Crystal & Functional & Shortest distance across [Å] & Interface dipole [eV] \\
\hline
film of Ni$_{3}$B(011) on MgNb$_{2}$O$_{6}$(110) & r²SCAN+rVV10 & 1.85 & 0.217 \\
Pnma Pd3B(001) on Pnma NdRhO3(100) & r²SCAN+rVV10 & 1.35 & 0.637 \\
film of PtCoO$_{2}$(0001) on NaF(100) & r²SCAN+rVV10 & 2.20 & 2.90 \\
Cmcm CaAg(111) on Fm-3m CaO(100) & r²SCAN+rVV10 & 2.36 & 1.79 \\
film of SrRuO$_{3}$(010) on CuBSe$_{2}$(101) & r²SCAN+rVV10 & 1.91 & 0.0280 \\
film of Pt$_{2}$B(0001) on WS$_{2}$(0001) & r²SCAN+rVV10 & 2.69 & 0.541 \\
film of Al(100) on BaSe(100), coincidence cell 2 & r²SCAN+rVV10 & 2.89 & 1.63 \\
film of Mg(0001) on Ge(110), coincidence cell 4 & r²SCAN+rVV10 & 2.62 & -0.813 \\
film of Rh(110) on CuGaS$_{2}$(110) & r²SCAN+rVV10 & 2.22 & -0.284 \\
film of CoPt(001) on SiGe(110) & r²SCAN+rVV10 & 2.25 & -0.524 \\
film of Zr(0001) on AlAs(110) & r²SCAN+rVV10 & 2.63 & -0.0393 \\
film of Mg(0001) on HfSe$_{2}$(0001) & r²SCAN+rVV10 & 2.76 & -1.20 \\